Calculated properties

| Formula | Symmetry | System | Method | Remark | Result |
|---|---|---|---|---|---|
| CaMnGe2O7 | C2, #5 | neutral Mn on the Ge site, cell size N_atoms = 33 | DFT (r2SCAN) | - | total spin magnetic moment of the cell 12 μ_B; largest on-site spin moment 2.760 μ_B |
| Rb2CuAuCl2Br4 | I4/mmm, #139 | substitutional S impurity at the Br site, site fraction 1/12 | DFT-PBEsol | - | total spin magnetic moment of the cell 1 μ_B; largest on-site spin moment 0.375 μ_B |
| Li7TaO6 | R3 | Al substituting for Li (site 1 of 3), 1 in 14 | optB88-vdW | - | total spin magnetic moment of the cell 2 μ_B; largest on-site spin moment 1.222 μ_B |
| K2MgGeS4 | C2 | In substituting for Ge, 1 in 4 | mTASK | - | total spin magnetic moment of the cell 1 μ_B; largest on-site spin moment 0.124 μ_B |
| GaS (gallium monosulfide) | R-3m, #166 | substitutional Al impurity at the S site, site fraction 1/26 | DFT (LDA) | - | total spin magnetic moment of the cell 1 μ_B; largest on-site spin moment 0.253 μ_B |
| SrBiVO5 | P-1, #2 | neutral vacant vanadium site, cell size N_atoms = 32 | vdW-DF2 | - | total spin magnetic moment of the cell 1.002 μ_B; largest on-site spin moment 0.334 μ_B |
| FrAsSe3 | P21 | neutral Se-on-As antisite, 30-atom cell | DFT (r2SCAN) | - | total spin magnetic moment of the cell 0.998 μ_B; largest on-site spin moment 0.212 μ_B |
| Ti3CrN4 | Pmmm, #47 | substitutional W impurity at the Ti site (site 2 of 2), site fraction 1/12 | SOGGA | doubtful | total spin magnetic moment of the cell 9.335 μ_B |
| RbCrS2O8 | P-3, #147 | substitutional Te impurity at the S site, site fraction 1/6 | r2SCAN+rVV10 | - | total spin magnetic moment of the cell 9 μ_B; largest on-site spin moment 2.531 μ_B |
| K4H4Se2Mo5O23 | C2, #5 | substitutional F impurity at the O site (site 1 of 24), site fraction 1/46 | DFT (r2SCAN) | - | total spin magnetic moment of the cell 1.001 μ_B; largest on-site spin moment 0.804 μ_B |
| AgC4N3 | Cm | Mg substituting for Ag, 1 in 4 | HSE06+D3(BJ) | doubtful | total spin magnetic moment of the cell 0.000 μ_B; largest on-site spin moment 0.000 μ_B |
| Mg2TiO4 | P4122 | W substituting for Ti, 1 in 4 | PBEsol+U | - | total spin magnetic moment of the cell 2 μ_B; largest on-site spin moment 0.600 μ_B |
| NiB2SiO6 | R-3 | Fe substituting for Ni, 1 in 7 | DFT-PBEsol | - | total spin magnetic moment of the cell 16 μ_B; largest on-site spin moment 3.602 μ_B |
| K5PdO2Br | P4/mmm, #123 | neutral Pd on the Br site, cell size N_atoms = 36 | r2SCAN+rVV10 | - | total spin magnetic moment of the cell 1 μ_B; largest on-site spin moment 0.119 μ_B |
| elpasolite Cs2NaUCl6 | - | substitutional Br impurity at the Cl site, site fraction 1/18 | MGGAC | - | total spin magnetic moment of the cell 9 μ_B; largest on-site spin moment 2.904 μ_B |
| Cs2AuH5 | I4mm | Ba substituting for Cs, 1 in 8 | LAK | doubtful | total spin magnetic moment of the cell 0.416 μ_B; largest on-site spin moment 0.031 μ_B |